First-principles data

Formula, Space group, System, Method, Remark, Result
amorphous InGaZnO₄ bearing 6.9 OH groups per square nanometer, -, "Hf atom (in C4H13HfN2O; bonded to O and 2 N, and to 2 O of the surface) of the adsorbed product of the step O-Hf(NMe2)3* + H2O → O-Hf(NMe2)2(OH)* + HNMe2 (earlier: Hf(NMe2)4 binds at O-H and loses NMe2 as HNMe2), coverage 0.86 per nm²", PBEsol ΔSCF on r2SCAN+rVV10 geometries, "not checked against measurements; one small patch, and a learned potential made the glass; the surface is metastable, as it has a lower form; the product may have lower forms; less sure for a transition metal in a compound", Hf 4f7/2 CLS (reference: Hf bonded to 4 N in gas-phase TDMAHf) 0.40 eV
surface-chlorinated monoclinic HfO₂(-111) (Cl coverage: 9.2 atoms/nm²), -, "ligand transfer Cl* + Zn(C2H5)2 → C2H5* + ZnCl(C2H5), which hands C2H5 to a top Hf atom (originally bonded to 4 O and 3 Cl), 1.31 nm² cell", RPBE//r2SCAN+rVV10, not checked against measurements; includes the strain of a crowded layer, "reaction energy ΔE = E(separated products) − E(separated reactants), lowest-energy surface structure found 0.73 eV"
Co(CH₂CHCH₂)(CO)₃ adsorbed on a silicon-terminated CoSi₂(111) slab precovered with 8.1 hydrogen atoms per nm², -, 1.49 nm² cell, RPBE//rev-vdW-DF2, the same calculation in rev-vdW-DF2 missed its lab check on clean surfaces; the layer has a lower arrangement that the search missed, energy of adsorption (negative = exothermic) 0.35 eV
H-covered 4H-SiC(000-1), -, "reaction NH2(g) + H* → NH3(g) (abstraction by a radical) at a surface C atom, 0.98 nm² cell", HSE06-D3(BJ)//r2SCAN+rVV10 with a CCSD(T) cluster correction, not checked against measurements, "reactant Ead (negative for exothermic adsorption) -0.13 eV; energy of reaction ΔEr (reactants and products both separated) -0.33 eV; energy of the adsorbed products relative to the separated reactants, prior to desorption -0.53 eV; energy required to desorb the gaseous product 0.20 eV"
amorphous Ga-Zn oxide (Ga:Zn = 5:1), -, "Ga atom (bonded to 4 O; 2.67 Å from the defect) at an O vacancy holding two H (charge 0; as two H on metals; the missing O was bonded to 2 Ga and 1 Zn; nearest metals Ga at 1.7 Å, Ga at 1.9 Å, Zn at 2.0 Å, Ga at 3.0 Å and Ga at 3.2 Å)", DFT-r2SCAN, such values missed their lab check; a learned potential made the glass, gallium-71 quadrupolar coupling C_Q 17.4 MHz; electric field gradient asymmetry parameter 0.43
CH₃CH(CH₃)OH* → CH₃CH(CH₃)O* + H* step on an Ru(0001) slab with 3.1 Me-amd per nm² already adsorbed, -, "1.59 nm² cell, Me-amd: N,N'-dimethylacetamidinate", RPBE//rev-vdW-DF2, "the reactant is unbound in this method, so this means little", barrier height from the adsorbed reactant to the transition state 2.14 eV
ZnO (zinc monoxide), -, "diffusion of Zn-site Cd via Zn vacancies, path: the lowest for long-range travel, charge -2", DFT-HSE06, a rival form or path lies close; not checked against measurements, "lowest principal value of the elastic dipole difference, saddle point minus orientation-averaged ground state (positive = expansive) -3.6 eV; intermediate principal component of the activation elastic dipole, saddle point minus orientation-averaged ground state (positive if it expands the crystal) 1.2 eV; largest eigenvalue of ΔPij = Pij(saddle) − ⟨Pij(ground state)⟩ averaged over orientations (positive for lattice expansion) 4.0 eV"
"SiH₃Cl adsorbed on the CH₃-precovered, Si-terminated C54-TiSi₂(111) surface (10.3 CH₃/nm²)", -, 1.36 nm² cell, rev-vdW-DF2, this method missed its lab check on clean surfaces; the surface itself rearranges; the layer rearranges into a lower form than its reference; the layer has a lower arrangement that the search missed; may include a further rebuilding of the surface, energy of adsorption (negative = exothermic) -0.29 eV
bare Cu(111) slab, -, "surface Cu atom (bonded to 9 Cu, and to P of the adsorbate; 0.3 Å above the adsorbate-free surface's top heavy atom) beside intact adsorbed P(NMe2)3, coverage 1.14 per nm²", PBEsol ΔSCF on r2SCAN+rVV10 geometries, "its lab check passed, but had no case like this", "Cu 2p3/2 BE (vs. EF, one-point calibration to experiment) 932.97 eV; copper 2p3/2 core-electron binding energy shift (ΔCEBE) from the same level in the substrate 0.16 eV"
CdTe (cadmium(II) telluride), -, "Pb_Cd, net spin 0 μB at charge +2 and 1 μB at charge +1", HISS, such values missed their lab check, photoluminescence linewidth at 0 K for recombination of a conduction-band electron with the defect in charge state +2 0.17 eV
α-cristobalite SiO2(101) with 4.9 single silanols per nm², -, "reaction O-H* + SiMe(NMe2)3 → O-SiMe(NMe2)2* + HNMe2 (first ligand exchange), 1.63 nm² cell", rev-vdW-DF2//r2SCAN+rVV10, r2SCAN+rVV10 missed its lab check on barriers, "ΔE‡, largest minimum-to-saddle rise 0.62 eV; energy of the activated complex with the isolated reactants taken as zero -0.37 eV; reverse activation energy (largest rise from a minimum to a saddle point) 0.94 eV; maximum rise in energy from any state to a later one on the full reaction and desorption profile 0.62 eV"
BN, F-43m, "interstitial Zn, with the pure elements as reservoirs", DFT-HSE06, a lower state may be missing; the guest may have taken a host atom's site; not converged with the cell's size; not checked against measurements, formation energy with the Fermi level at midgap 14.19 eV; stable charge state q at midgap EF 0.00 e
amorphous indium zinc oxide with an atomic In:Zn ratio of 5:1, -, "In atom (neighbours O at 2.06, 2.10, 2.14, 2.17 and 2.50 Å; nearest metal In at 3.15 Å; 2.62 Å from the defect) at interstitial H (charge +1; as a hydroxyl; nearest metals Zn at 2.4 Å, In at 2.6 Å, In at 2.7 Å, In at 3.0 Å and In at 3.1 Å)", r2SCAN ΔSCF, "not checked against measurements; a learned potential made the glass; without the cell's charged background, about 0.2 eV higher per unit of positive charge", core-electron binding energy shift ΔCEBE of In 3d from the In mean in the defect-free film 0.20 eV
"hydroxylated monoclinic ZrO₂(001), with 7.5 bridging OH per nm², after replacing 5.6 OH per nm² by F", -, "reaction OH(surface) + 1/2 F2(g) → F(surface) + 1/2 O2(g) + 1/2 H2(g), 1.07 nm² cell", RPBE//r2SCAN+rVV10, not checked against measurements, mean ΔE_rxn from zero up to this coverage -0.87 eV
interstitial hydrogen in amorphous indium gallium zinc oxide (In:Ga:Zn = 2:1:3), -, "162-atom sample no. 4, Fermi level at the conduction band minimum, against ½H2", HISS, a learned potential made the glass; not checked against measurements, "E_form at the most stable site (q = -1, hydride only for q = -1) 0.44 eV"
cubic Y2O3, Ia-3, "Zr on Y's site next to a vacancy of O, charge 0, spin 1/2, on the Y site with 6 O at a mean 2.28 Å, about C1 symmetry, nucleus: O with 4 Y at 2.23 to 2.30 Å, 4.28 Å from the atom with the most spin", r2SCAN on HSE06 geometries, -, CQ(¹⁷O) -0.88 MHz; Voronoi atomic spin population ρ 0.042 electrons
the reactant complex of the gas-phase oxidative addition Ir(hfac)(CO) + HI → IrH(hfac)I(CO), -, singlet; hfac: hexafluoroacetylacetonate, ωB97X-D3(BJ), -, S − S(separated reactants) at 298 K and 1 bar -138.5 J/(mol K); sum of Hirshfeld charges on the atoms of the first reactant -0.31 e
"GaN:Ca,Ti (16.7 and 16.7 cat%, respectively), layered hexagonal structure with the layers fixed flat", -, "clamped to the wurtzite phase's (0001) plane at 0% biaxial strain, one quasi-random Ga32Ca8Ti8N48 cell", r2SCAN+rVV10, -, effective coordination number (ECN) of N 3.0; mean bond length around N 1.901 Å
outward diffusion of F at the Si/Ti-terminated Ti5Si3(0001) surface, -, "the most weakly bound atom of an adsorbed layer of 4.2 F atoms/nm² (2 per cell), with the others left on the surface, from its most stable site up to 2.15 Å deep to that on the surface", RPBE + harmonic transition-state theory on rescaled rev-vdW-DF2 geometries and vibrations, "not checked against measurements; run without spin, though it may be magnetic; the saddle leads to a state with another adatom moved", log10 of the rate coefficient in 1/s at 200 °C 6.9; log10 of the rate coefficient in 1/s at 300 °C 7.9; log10 of the rate coefficient in 1/s at 400 °C 8.6
tetragonal TaP (tantalum monophosphide), I4₁md, "(001)-oriented surface, NbAs-type structure, 17.1 Å slab, relaxed in the 1×1 cell, cut between atomic planes 1.90 Å apart, with Ta outermost on one side and P on the other, on the side cut with Ta outermost, for the outermost P atom", DFT-r2SCAN, "r2SCAN probably overstates the clean faces' magnetism; the clean faces are a reconstruction, which may need heat to form", outward relaxation relative to the bulk-terminated position 0.75 Å; displacement parallel to the surface from the ideal bulk site 1.66 Å; QTAIM atomic charge -1.17 e; shortest phosphorus-tantalum distance 2.524 Å
gaseous GaMe2(NSi2H6), -, name: (disilylamido)dimethylgallium, G0W0@ωB97X-D3(BJ)//ωB97X-D3(BJ), not checked against measurements, "binding energy of occupied level 2, counted from the highest, with levels of like energy grouped 10.2 eV; binding energy of occupied level 3, counted from the highest, with levels of like energy grouped 10.9 eV; binding energy of occupied level 4, counted from the highest, with levels of like energy grouped 11.9 eV; binding energy of occupied level 5, counted from the highest, with levels of like energy grouped 12.3 eV; binding energy of occupied level 6, counted from the highest, with levels of like energy grouped 12.7 eV; binding energy of occupied level 7, counted from the highest, with levels of like energy grouped 13.1 eV"
amorphous phase of In-Ga-Zn-O with 1:1:2 cation stoichiometry, -, "O atom (bonded to 1 In and 3 Zn; 3.00 Å from the defect) at an O vacancy (charge +2; the missing O was bonded to 2 In and 2 Zn; nearest metals Zn at 2.3 Å, In at 2.3 Å, In at 2.3 Å, Zn at 2.8 Å and Zn at 3.2 Å)", HSE06 on r2SCAN geometries, such values missed their lab check; a learned potential made the glass, ¹⁷O NMR quadrupolar coupling parameter C_Q 1.03 MHz
"dissociation of adsorbed WOF₄ into adsorbed WF₄ and O on W-covered, Si-terminated tetragonal WSi₂(112) (18.5 W nm⁻²)", -, 1.24 nm² cell, optB88-vdW//rev-vdW-DF2, "the same calculation in rev-vdW-DF2 missed its lab check on clean surfaces' barriers; the barrier may be too high, as the path starts above the reactants' lowest state; the surface itself rearranges; the layer is metastable; further bonds break past the saddle", apparent activation energy relative to the gas-phase reactant -4.61 eV
hydrogen interstitial at the coincident-site interface joining RuAl(110) to the O-terminated α-quartz-type SiO₂(0001) face, -, "one solute atom per 1.26 nm², matched at 10:6 surface cells, rotated by 0°, SiO2 strained by 1.1% and -1%", DFT-r2SCAN, "not checked against measurements; an idealized interface, with no sites tried inside the SiO2; the partner has distorted; may not be fully relaxed; the host has moments that may be an artifact; the interface was relaxed in a higher electronic state", "E_seg at the most stable site, relative to a bulk RuAl interstitial site (negative = bound) -1.17 eV"